According to r²SCAN, zinc blende SiGe has a G_VRH of 63.75 GPa, a Hill-averaged Young's modulus of 154.1 GPa, an energy per atom referenced to the Cm structure of 8.92 meV/atom, a Poisson's ratio (Hill) of 0.209 and an empirical-model Hv of 9.626 GPa.
According to HSE06@PBE, GeBi2Sb2Te7 (space group P3m1) (+3% biaxial strain in the (0001) plane) (remark: doubtful: the step to a band edge, which was taken from another method's bands, may not hold here) has a calculated lowest direct band-gap energy E_dir of 0.298 eV.
At the r²SCAN level, Zn2SSe (space group P3m1) (-1% biaxial strain in the (0001) plane) shows a strain energy per atom of 2.305 meV/atom and a mean in-plane stress (negative in compression) of -1.507 GPa.
According to HSE06@PBE, SiGe₅N₈ (space group Pm) ((010) biaxial strain, ε = -1%) has a calculated bandgap of 4.2 eV.